First-principles data

Q: What does revPBE+D3(BJ) give for Al5GaAs6 (P31m, #157) (remark: doubtful: it includes the strain energy of another functional's geometry)?
A: The energy of mixing from GaAs and AlAs in the P63mc structure is 1.745 meV/atom.

Task: estimate the HSE result for Al2GaAs3 (Cmc2_1, #36) (remark: doubtful: it includes the strain energy of another functional's geometry).
Answer: energy of mixing from GaAs and AlAs in the P63mc structure 1.867 meV/atom

Task: estimate the optB88-vdW result for Al3GaAs4 (Cm, #8) (remark: doubtful: it includes the strain energy of another functional's geometry).
Answer: energy of mixing from GaAs and AlAs in the P63mc structure 2.198 meV/atom

Q: What does PBE+D3(BJ) give for AlGa5As6 (P31m, #157) (remark: doubtful: it includes the strain energy of another functional's geometry)?
A: The energy of mixing from GaAs and AlAs in the P63mc structure is 1.803 meV/atom.

Q: What does optB88-vdW give for AlGa3As4 (Cm, #8) (remark: doubtful: it includes the strain energy of another functional's geometry)?
A: The energy of mixing from GaAs and AlAs in the P63mc structure is 2.253 meV/atom.